{"compound": "a-InGaZnO₄ cooled at a rate of 270 × 10¹² K/s", "system": "O atom (neighbours Ga at 1.96 Å (which has 4 O), Zn at 2.04 Å (4 O), Zn at 2.05 Å (4 O), In at 2.12 Å (5 O); 2.32 Å from the defect) at an O vacancy (charge +2; the missing O was bonded to 2 In and 1 Zn; nearest metals Zn at 2.0 Å, In at 2.5 Å, In at 2.6 Å, Zn at 2.8 Å and Zn at 3.0 Å)", "method": "HSE06 ΔSCF on r2SCAN geometries", "remark": "not checked against measurements; a learned potential made the glass; includes a lasting rearrangement of the glass; without the cell's charged background, about 0.2 eV higher per unit of positive charge", "O 1s core-level binding energy shift relative to the O average in the defect-free film [eV]": 0.79}